Task: estimate the r²SCAN result for Sc4InAlN2 (P-6m2).
Answer: bare Drude plasma energy 4.06 eV, lowest of the three principal unscreened plasma energies 1.36 eV, lowest plasmon energy ħω_pl 13.12 eV, solar absorptance of an opaque sample 48 %, luminous transmittance of a 10 nm thick film 33 % and hyperbolic window width 0.03 eV

Q: What does r²SCAN give for Ca3MgSn (Cmcm, #63)?
A: The bare Drude plasma energy is 2.87 eV, the lowest of the three principal unscreened plasma energies is 1.93 eV, the lowest plasmon energy ħω_pl is 10.99 eV, the −ε1/ε2 at 633 nm is 0.19, the solar absorptance of an opaque sample is 46 % and the luminous transmittance of a 10 nm thick film is 29 %.

Q: What does r²SCAN give for Sr2Mg4InSn3 (P-4m2, #115)?
A: The bare Drude plasma energy is 3.94 eV, the lowest of the three principal unscreened plasma energies is 0.75 eV, the lowest plasmon energy ħω_pl is 11.51 eV, the solar absorptance of an opaque sample is 48 %, the luminous transmittance of a 10 nm thick film is 21 % and the hyperbolic window width is 0.62 eV.

Q: What does r²SCAN give for HfTa5Mn6 (Cmmm)?
A: The bare Drude plasma energy is 4.71 eV, the lowest of the three principal unscreened plasma energies is 4.53 eV, the lowest plasmon energy ħω_pl is 22.01 eV, the solar absorptance of an opaque sample is 44 %, the luminous transmittance of a 10 nm thick film is 11 % and the hyperbolic window width is 0.00 eV.

Q: What does r²SCAN give for Y3Ga4 (Cmcm)?
A: The bare Drude plasma energy is 2.59 eV, the lowest of the three principal unscreened plasma energies is 1.83 eV, the lowest plasmon energy ħω_pl is 13.79 eV, the solar absorptance of an opaque sample is 45 %, the luminous transmittance of a 10 nm thick film is 32 % and the hyperbolic window width is 0.00 eV.

Task: estimate the r²SCAN result for TaRh5Zn4 (P4/mmm, #123).
Answer: bare Drude plasma energy 4.12 eV, lowest of the three principal unscreened plasma energies 3.41 eV, lowest plasmon energy ħω_pl 13.23 eV, solar absorptance of an opaque sample 42 %, luminous transmittance of a 10 nm thick film 25 % and hyperbolic window width 0.00 eV

Task: estimate the r²SCAN result for ZrIrPdCu (Pmmm, #47).
Answer: bare Drude plasma energy 2.84 eV, lowest of the three principal unscreened plasma energies 2.78 eV, lowest plasmon energy ħω_pl 13.67 eV, solar absorptance of an opaque sample 41 %, luminous transmittance of a 10 nm thick film 8 % and hyperbolic window width 0.00 eV

Task: estimate the r²SCAN result for CaRh6Ge3Si (P-6m2, #187).
Answer: bare Drude plasma energy 3.30 eV, lowest plasmon energy ħω_pl 19.47 eV, solar absorptance of an opaque sample 44 %, luminous transmittance of a 10 nm thick film 25 %, hyperbolic window width 0.00 eV and mean imaginary dielectric constant ε₂ due to interband transitions at wavelengths of 800 to 2500 nm 35

Q: What does r²SCAN give for La2Rh4Zn3 (Cmce, #64)?
A: The bare Drude plasma energy is 2.34 eV, the lowest of the three principal unscreened plasma energies is 2.11 eV, the lowest plasmon energy ħω_pl is 12.28 eV, the solar absorptance of an opaque sample is 42 %, the luminous transmittance of a 10 nm thick film is 20 % and the hyperbolic window width is 0.00 eV.

Q: What does r2SCAN+rVV10 give for AuGe2Se2 (C2/m)?
A: The bare Drude plasma energy is 2.26 eV, the lowest of the three principal unscreened plasma energies is 1.10 eV, the lowest plasmon energy ħω_pl is 16.41 eV, the solar absorptance of an opaque sample is 59 %, the luminous transmittance of a 10 nm thick film is 30 % and the hyperbolic window width is 0.19 eV.

Q: What does r²SCAN give for Co5Ni (P-62m, #189)?
A: The bare Drude plasma energy is 6.67 eV, the lowest of the three principal unscreened plasma energies is 6.61 eV, the −ε1/ε2 at 633 nm is 0.22, the solar absorptance of an opaque sample is 31 %, the luminous transmittance of a 10 nm thick film is 11 % and the hyperbolic window width is 0.00 eV.

Q: What does r²SCAN give for Mg5Pd2Sn2 (Cmce, #64)?
A: The bare Drude plasma energy is 5.18 eV, the lowest of the three principal unscreened plasma energies is 3.62 eV, the lowest plasmon energy ħω_pl is 10.78 eV, the −ε1/ε2 at 633 nm is 1.1, the solar absorptance of an opaque sample is 25 % and the luminous transmittance of a 10 nm thick film is 25 %.

Q: What does r²SCAN give for Mg2Zn3Ga2 (C2/m, #12)?
A: The bare Drude plasma energy is 6.94 eV, the lowest of the three principal unscreened plasma energies is 4.84 eV, the lowest plasmon energy ħω_pl is 12.66 eV, the −ε1/ε2 at 633 nm is 0.48, the solar absorptance of an opaque sample is 26 % and the luminous transmittance of a 10 nm thick film is 13 %.

Q: What does r²SCAN give for CuAuO2 (I4122, #98)?
A: The bare Drude plasma energy is 2.20 eV, the lowest of the three principal unscreened plasma energies is 2.11 eV, the lowest plasmon energy ħω_pl is 1.72 eV, the transparency window width above the plasmon energy is 0.00 eV, the solar absorptance of an opaque sample is 69 % and the luminous transmittance of a 10 nm thick film is 68 %.

Task: estimate the r²SCAN result for USnN (P4/nmm).
Answer: bare Drude plasma energy 3.94 eV, lowest of the three principal unscreened plasma energies 1.38 eV, lowest plasmon energy ħω_pl 14.91 eV, −ε1/ε2 at 633 nm 0.13, solar absorptance of an opaque sample 45 % and luminous transmittance of a 10 nm thick film 30 %

Q: What does r²SCAN give for Rb4CoH6 (Im-3m, #229)?
A: The bare Drude plasma energy is 2.22 eV, the lowest plasmon energy ħω_pl is 1.30 eV, the interband threshold energy Eib is 0.50 eV, the transparency window width above the plasmon energy is 0.17 eV, the solar absorptance of an opaque sample is 79 % and the luminous transmittance of a 10 nm thick film is 95 %.

Q: What does r²SCAN give for PdAgZn2 (P4/mmm, #123)?
A: The bare Drude plasma energy is 8.55 eV, the lowest of the three principal unscreened plasma energies is 8.39 eV, the −ε1/ε2 at 633 nm is 5.3, the solar absorptance of an opaque sample is 17 %, the luminous transmittance of a 10 nm thick film is 60 % and the hyperbolic window width is 0.00 eV.

Task: estimate the r²SCAN result for Y5IrSe4 (I4/mmm).
Answer: bare Drude plasma energy 3.37 eV, lowest of the three principal unscreened plasma energies 1.30 eV, lowest plasmon energy ħω_pl 15.87 eV, solar absorptance of an opaque sample 53 %, luminous transmittance of a 10 nm thick film 61 % and hyperbolic window width 0.00 eV

Q: What does r²SCAN give for InNbSeS (P3m1, #156)?
A: The bare Drude plasma energy is 3.20 eV, the lowest of the three principal unscreened plasma energies is 2.61 eV, the lowest plasmon energy ħω_pl is 3.58 eV, the transparency window width above the plasmon energy is 0.00 eV, the solar absorptance of an opaque sample is 53 % and the luminous transmittance of a 10 nm thick film is 44 %.

Task: estimate the r²SCAN result for Hf6RuAl2 (P-62m, #189).
Answer: bare Drude plasma energy 3.48 eV, lowest of the three principal unscreened plasma energies 2.20 eV, lowest plasmon energy ħω_pl 16.84 eV, solar absorptance of an opaque sample 44 %, luminous transmittance of a 10 nm thick film 25 % and hyperbolic window width 0.00 eV

Task: estimate the r²SCAN result for PtAu4 (Cmmm).
Answer: bare Drude plasma energy 6.85 eV, lowest of the three principal unscreened plasma energies 6.43 eV, −ε1/ε2 at 633 nm 0.53, solar absorptance of an opaque sample 32 %, luminous transmittance of a 10 nm thick film 31 % and hyperbolic window width 0.00 eV

Q: What does r²SCAN give for L21 ScPt2In?
A: The bare Drude plasma energy is 6.45 eV, the lowest plasmon energy ħω_pl is 12.52 eV, the −ε1/ε2 at 633 nm is 1.7, the solar absorptance of an opaque sample is 32 %, the luminous transmittance of a 10 nm thick film is 58 % and the mean imaginary dielectric constant ε₂ due to interband transitions at wavelengths of 800 to 2500 nm is 38.

Q: What does r2SCAN+rVV10 give for Y3SbSe2 (Immm, #71)?
A: The bare Drude plasma energy is 5.02 eV, the lowest of the three principal unscreened plasma energies is 4.63 eV, the lowest plasmon energy ħω_pl is 16.58 eV, the solar absorptance of an opaque sample is 49 %, the luminous transmittance of a 10 nm thick film is 70 % and the hyperbolic window width is 0.00 eV.

Task: estimate the r²SCAN result for Fe2TiGe (P4/mmm, #123).
Answer: bare Drude plasma energy 4.31 eV, lowest of the three principal unscreened plasma energies 3.93 eV, lowest plasmon energy ħω_pl 18.35 eV, solar absorptance of an opaque sample 42 %, luminous transmittance of a 10 nm thick film 24 % and hyperbolic window width 0.00 eV

Q: What does r²SCAN give for AgGa8Al6 (P-3, #147)?
A: The bare Drude plasma energy is 6.76 eV, the lowest of the three principal unscreened plasma energies is 5.99 eV, the lowest plasmon energy ħω_pl is 13.85 eV, the −ε1/ε2 at 633 nm is 1.1, the solar absorptance of an opaque sample is 16 % and the luminous transmittance of a 10 nm thick film is 11 %.

Task: estimate the r²SCAN result for Sr2RhCu3Sn4 (P-4m2, #115).
Answer: bare Drude plasma energy 4.90 eV, lowest of the three principal unscreened plasma energies 2.16 eV, lowest plasmon energy ħω_pl 12.35 eV, −ε1/ε2 at 633 nm 0.84, solar absorptance of an opaque sample 36 % and luminous transmittance of a 10 nm thick film 43 %

Task: estimate the r²SCAN result for YRh2Ge2 (I4/mmm).
Answer: bare Drude plasma energy 4.13 eV, lowest of the three principal unscreened plasma energies 3.44 eV, lowest plasmon energy ħω_pl 15.14 eV, −ε1/ε2 at 633 nm 0.04, solar absorptance of an opaque sample 44 % and luminous transmittance of a 10 nm thick film 31 %

Q: What does r²SCAN give for Pd2ZrTe4 (Cmcm, #63)?
A: The bare Drude plasma energy is 1.87 eV, the lowest of the three principal unscreened plasma energies is 1.58 eV, the lowest plasmon energy ħω_pl is 17.15 eV, the −ε1/ε2 at 633 nm is 0.19, the solar absorptance of an opaque sample is 41 % and the luminous transmittance of a 10 nm thick film is 26 %.

Q: What does r2SCAN+rVV10 give for Y3SnTe2 (Immm, #71)?
A: The bare Drude plasma energy is 3.77 eV, the lowest of the three principal unscreened plasma energies is 3.62 eV, the lowest plasmon energy ħω_pl is 15.44 eV, the solar absorptance of an opaque sample is 61 %, the luminous transmittance of a 10 nm thick film is 40 % and the hyperbolic window width is 0.00 eV.

Q: What does r²SCAN give for Y3Mg3RhZn2 (P-62m)?
A: The bare Drude plasma energy is 3.54 eV, the lowest of the three principal unscreened plasma energies is 3.05 eV, the lowest plasmon energy ħω_pl is 11.66 eV, the −ε1/ε2 at 633 nm is 0.56, the solar absorptance of an opaque sample is 37 % and the luminous transmittance of a 10 nm thick film is 35 %.

Q: What does r²SCAN give for Ti4CuZnC2 (P-6m2, #187)?
A: The bare Drude plasma energy is 3.38 eV, the lowest of the three principal unscreened plasma energies is 1.66 eV, the lowest plasmon energy ħω_pl is 13.45 eV, the solar absorptance of an opaque sample is 46 %, the luminous transmittance of a 10 nm thick film is 34 % and the hyperbolic window width is 0.00 eV.

Task: estimate the r²SCAN result for Ta4NiPt (P4/mcc, #124).
Answer: bare Drude plasma energy 3.28 eV, lowest of the three principal unscreened plasma energies 2.84 eV, lowest plasmon energy ħω_pl 17.98 eV, solar absorptance of an opaque sample 41 %, luminous transmittance of a 10 nm thick film 20 % and hyperbolic window width 0.00 eV